{"formula": "H2O on aminated m-HfO2(001) with 3.8 nm⁻² of bridging NH2 and 3.8 nm⁻² of bridging OH", "case": "coverage 0.95 per nm², reacted: split into OH (on Hf) and H (on N), 1 O-H bond opened", "xc": "r²SCAN+rVV10", "remark": "not checked against measurements; the surface is metastable, as it has a lower form; other products may be lower", "reactive adsorption energy from the gas (negative if exothermic) [eV]": -1.62}
{"formula": "atomic O adsorbed on Ge(110), with one H on each top Ge atom", "case": "coverage 0.74 per nm², reacted: OH (with H from the surface, on Ge)", "xc": "HSE06-D3//r²SCAN+rVV10", "remark": "not checked against measurements; other products may be lower", "reactive adsorption energy from the gas (negative if exothermic) [eV]": -5.25}
{"formula": "HfI4 over Ir(111) partly covered by a (2×2) O adlayer of one-quarter monolayer in fcc threefold hollows", "case": "coverage 0.98 per nm², reacted: split into HfI3 (on Ir and O) and I (on Ir), 1 Hf-I bond opened", "xc": "rev-vdW-DF2", "remark": "not checked against measurements; other products may be lower", "reactive adsorption energy from the gas (negative if exothermic) [eV]": -4.61}
{"formula": "CH2/α-cristobalite SiO2(101), single-silanol density 4.9 nm⁻²", "case": "coverage 0.61 per nm², reacted: CH3 (with H from the surface, on O)", "xc": "rev-vdW-DF2//r²SCAN+rVV10", "remark": "the same calculation in r2SCAN+rVV10 missed its lab check; other products may be lower", "reactive adsorption energy from the gas (negative if exothermic) [eV]": -4.01}
{"formula": "Ta(NMe2)5 adsorbed on bare Rh(111)", "case": "coverage 1.01 per nm², reacted: split into TaC8H24N4 (on Rh) and C2H6N (on Rh), 1 Ta-N bond opened", "xc": "vdW-DF2", "remark": "the same calculation in r2SCAN+rVV10 missed its lab check; other products may be lower", "reactive adsorption energy from the gas (negative if exothermic) [eV]": -0.87}
{"formula": "HOAc on a clean NiAl(110) surface", "case": "coverage 1.08 per nm², reacted: split into C2H3O (on Al and Ni) and OH (on Al and Ni), 1 C-O bond opened", "xc": "rev-vdW-DF2", "remark": "the same calculation in r2SCAN+rVV10 missed its lab check; other products may be lower", "reactive adsorption energy from the gas (negative if exothermic) [eV]": -1.04}
{"formula": "MoCl5 adsorbed on Mo(110), with half a layer of O in threefold hollows (2×1)", "case": "coverage 0.89 per nm², reacted: split into MoCl4 (on Mo and O) and Cl (on Mo), 1 Mo-Cl bond opened", "xc": "r²SCAN+rVV10", "remark": "not checked against measurements; other products may be lower", "reactive adsorption energy from the gas (negative if exothermic) [eV]": -4.39}
{"formula": "PCl3 on clean NiSi(010) (Pnma setting, b the shortest axis)", "case": "coverage 0.89 per nm², reacted: split into PCl2 (on Ni and Si) and Cl (on Si), 1 P-Cl bond opened", "xc": "r²SCAN+rVV10", "remark": "not checked against measurements; the thin slab distorts; the surface is metastable, as it has a lower form; other products may be lower", "reactive adsorption energy from the gas (negative if exothermic) [eV]": -3.32}
{"formula": "NO(ads) on clean Ti(0001)", "case": "coverage 0.84 per nm², reacted: split into N (on Ti) and O (on Ti), 1 N-O bond opened", "xc": "rev-vdW-DF2", "remark": "the same calculation in r2SCAN+rVV10 missed its lab check; the program warned about an electronic state; other products may be lower", "reactive adsorption energy from the gas (negative if exothermic) [eV]": -9.98}
{"formula": "Br2 on TiN(111) with surface NH groups at full coverage in the next nitrogen lattice positions", "case": "coverage 1.08 per nm², reacted: split into Br (on Ti) and Br (unbound), 1 Br-Br bond opened", "xc": "r²SCAN+rVV10", "remark": "not checked against measurements; an idealized termination", "reactive adsorption energy from the gas (negative if exothermic) [eV]": -2.63}
{"formula": "butanal adsorbed on Si0.5Ge0.5(100)-(2×1), with one H on each dimer atom", "case": "coverage 0.82 per nm², reacted: C4H9O (with H from the surface, on Si)", "xc": "r²SCAN+rVV10", "remark": "not checked against measurements; one random arrangement of the alloy; other products may be lower", "reactive adsorption energy from the gas (negative if exothermic) [eV]": -1.98}
{"formula": "SiMe3Cl adsorbed on bare amorphous InGaZnO4", "case": "coverage 0.86 per nm², reacted: split into SiC3H9 (on O) and Cl (on Zn), 1 Si-Cl bond opened", "xc": "r²SCAN+rVV10", "remark": "not checked against measurements; one small patch, and a learned potential made the glass; other products may be lower", "reactive adsorption energy from the gas (negative if exothermic) [eV]": -2.76}
{"formula": "HBr on clean hexagonal La2O3(0001)", "case": "coverage 0.83 per nm², reacted: split into Br (on La) and H (on O), 1 Br-H bond opened", "xc": "r²SCAN+rVV10", "remark": "not checked against measurements; other products may be lower", "reactive adsorption energy from the gas (negative if exothermic) [eV]": -2.11}
{"formula": "AlEt3 adsorbed on bare Si(100), with buckled dimers (p(2×2))", "case": "coverage 0.85 per nm², reacted: split into AlC4H10 (on Si) and C2H5 (on Si), 1 Al-C bond opened", "xc": "HSE06-D3//r²SCAN+rVV10", "remark": "the same calculation in r2SCAN+rVV10 missed its lab check; counts from the monomer, though the vapour can be largely dimers; other products may be lower", "reactive adsorption energy from the gas (negative if exothermic) [eV]": -3.38}
{"formula": "GaEt3 adsorbed on bare RuAl(110)", "case": "coverage 1.00 per nm², reacted: split into GaC2H5 (on Al and Ru) and 2 × C2H5 (on Ru), 2 Ga-C bonds opened", "xc": "rev-vdW-DF2", "remark": "the same calculation in r2SCAN+rVV10 missed its lab check; other products may be lower", "reactive adsorption energy from the gas (negative if exothermic) [eV]": -3.36}
{"formula": "XeF2 on an initially clean (110) surface of InP", "case": "coverage 0.68 per nm², reacted: split into Xe (unbound), F (on P) and F (on In), 2 Xe-F bonds opened", "xc": "ωB97M-V//r²SCAN+rVV10", "remark": "the same calculation in r2SCAN+rVV10 missed its lab check; other products may be lower", "reactive adsorption energy from the gas (negative if exothermic) [eV]": -5.50}
{"formula": "SiHCl3 adsorbed on hydroxylated wurtzite ZnO(10-10), with 3.0 terminal OH, 3.0 bridging OH and 3.0 H2O per nm²", "case": "coverage 0.75 per nm², reacted: split into SiOH2Cl2 (with OH from the surface, unbound) and Cl (on Zn), 1 Si-Cl bond opened", "xc": "RPBE-D3//r²SCAN+rVV10", "remark": "not checked against measurements; other products may be lower", "reactive adsorption energy from the gas (negative if exothermic) [eV]": -1.43}
{"formula": "InMe3 adsorbed on chlorinated rutile TiO2(110), with 2.6 terminal Cl and 2.6 bridging Cl per nm²", "case": "coverage 0.87 per nm², reacted: split into InCH3 (on Cl and O) and C2H6 (unbound), 2 In-C bonds opened and 1 C-C bond formed", "xc": "RPBE-D3//r²SCAN+rVV10", "remark": "not checked against measurements; depends on the slab's thickness; other products may be lower", "reactive adsorption energy from the gas (negative if exothermic) [eV]": -2.91}
{"formula": "SiCl4(ads) on clean Ru(10-10)", "case": "coverage 1.09 per nm², reacted: split into SiCl2 (on Ru) and 2 × Cl (on Ru), 2 Si-Cl bonds opened", "xc": "rev-vdW-DF2", "remark": "the same calculation in r2SCAN+rVV10 missed its lab check; other products may be lower", "reactive adsorption energy from the gas (negative if exothermic) [eV]": -4.26}
{"formula": "Hf(NMe2)4 adsorbed on bare W(110)", "case": "coverage 0.88 per nm², reacted: split into HfC8H23N4 (on W) and H (on W), 1 C-H bond opened", "xc": "vdW-DF2", "remark": "the same calculation in r2SCAN+rVV10 missed its lab check; other products may be lower", "reactive adsorption energy from the gas (negative if exothermic) [eV]": -2.14}
{"formula": "SiMe3(NMe2) adsorbed on bare rutile SnO2(110)", "case": "coverage 0.78 per nm², reacted: its Si on 1 O, rearranged, and in the adsorbate 1 Si-C bond opened and 1 C-N bond formed", "xc": "r²SCAN+rVV10", "remark": "not checked against measurements; electrons probably enter the slab's conduction band, so it's sensitive to the cell and method; depends on the slab's thickness; other products may be lower", "reactive adsorption energy from the gas (negative if exothermic) [eV]": -2.63}
{"formula": "SiMeCl3 adsorbed on amorphous Al2O3 with 7.2 OH per nm²", "case": "coverage 0.90 per nm², reacted: split into SiCH3Cl2 (on O) and Cl (unbound), 1 Si-Cl bond opened", "xc": "r²SCAN+rVV10", "remark": "not checked against measurements; one small patch, and a learned potential made the glass; the surface is metastable, as it has a lower form; other products may be lower", "reactive adsorption energy from the gas (negative if exothermic) [eV]": -1.89}
{"formula": "SiMe3(NMe2) adsorbed on bare θ-TaN(0001), ending in Ta", "case": "coverage 1.12 per nm², reacted: split into SiC4H12N (on Ta), CH2 (on Ta) and H (on Ta), 1 Si-C and 1 C-H bonds opened", "xc": "vdW-DF2", "remark": "the same calculation in r2SCAN+rVV10 missed its lab check; the surface is metastable, as it has a lower form; other products may be lower", "reactive adsorption energy from the gas (negative if exothermic) [eV]": -3.02}
{"formula": "TiCl4 on an initially clean (110) surface of RuO2", "case": "coverage 0.85 per nm², reacted: split into TiCl2 (on O and Ru) and 2 × Cl (on Ru), 2 Ti-Cl bonds opened", "xc": "r²SCAN+rVV10", "remark": "this method missed its lab check; the slab's magnetism is unchecked; the slab's magnetism is probably much exaggerated; other products may be lower", "reactive adsorption energy from the gas (negative if exothermic) [eV]": -3.36}
{"formula": "CF3 on unpassivated CoSi2(111), Si-Co-Si trilayer-terminated", "case": "coverage 0.91 per nm², reacted: split into CF2 (on Co and Si) and F (on Si), 1 C-F bond opened", "xc": "r²SCAN+rVV10", "remark": "not checked against measurements; other products may be lower", "reactive adsorption energy from the gas (negative if exothermic) [eV]": -3.33}
{"formula": "O2 adsorbed on bare Co(0001)", "case": "coverage 1.19 per nm², reacted: split into 2 × O (on Co), 1 O-O bond opened", "xc": "r²SCAN+rVV10", "remark": "this method missed its lab check; other products may be lower", "reactive adsorption energy from the gas (negative if exothermic) [eV]": -5.58}
{"formula": "GaEt3 adsorbed on fluorinated bixbyite In2O3(111), with 10.1 F per nm²", "case": "coverage 0.56 per nm², reacted: split into GaC4H10 (on F) and C2H5 (on O), 1 Ga-C bond opened", "xc": "r²SCAN+rVV10", "remark": "not checked against measurements; electrons probably enter the slab's conduction band, so it's sensitive to the cell and method; one of several forms of this termination; other products may be lower", "reactive adsorption energy from the gas (negative if exothermic) [eV]": -2.01}
{"formula": "SiH4 adsorbed on bare AlN(10-10)", "case": "coverage 1.08 per nm², reacted: split into SiH3 (on N) and H (on Al), 1 Si-H bond opened", "xc": "HSE06-D3//r²SCAN+rVV10", "remark": "not checked against measurements; other products may be lower", "reactive adsorption energy from the gas (negative if exothermic) [eV]": -2.76}
{"formula": "TMA on the clean Ni(111) surface", "case": "coverage 1.20 per nm², reacted: split into AlCH3 (on Ni) and 2 × CH3 (on Ni), 2 Al-C bonds opened", "xc": "vdW-DF2", "remark": "the same calculation in r2SCAN+rVV10 missed its lab check; counts from the monomer, though the vapour can be largely dimers; other products may be lower", "reactive adsorption energy from the gas (negative if exothermic) [eV]": -0.71}
{"formula": "HfCl4(ads) on clean Nb(110)", "case": "coverage 0.81 per nm², reacted: split into HfCl2 (on Nb) and 2 × Cl (on Nb), 2 Hf-Cl bonds opened", "xc": "r²SCAN+rVV10", "remark": "this method missed its lab check; other products may be lower", "reactive adsorption energy from the gas (negative if exothermic) [eV]": -3.59}
{"formula": "CF2 adsorbate on a clean TiSi2(001) substrate (C54 phase)", "case": "coverage 0.64 per nm², reacted: split into CF (on Si and Ti) and F (on Ti), 1 C-F bond opened", "xc": "r²SCAN+rVV10", "remark": "not checked against measurements; the thin slab distorts; the surface is metastable, as it has a lower form; other products may be lower", "reactive adsorption energy from the gas (negative if exothermic) [eV]": -5.50}
{"formula": "hydroxylated bixbyite Y2O3(111) (3.1 bridging OH per nm²) with adsorbed H2O2", "case": "coverage 0.52 per nm², reacted: split into O2H (on Y) and H (on O), 1 O-H bond opened", "xc": "RPBE-D3//r²SCAN+rVV10", "remark": "not checked against measurements; other products may be lower", "reactive adsorption energy from the gas (negative if exothermic) [eV]": -1.78}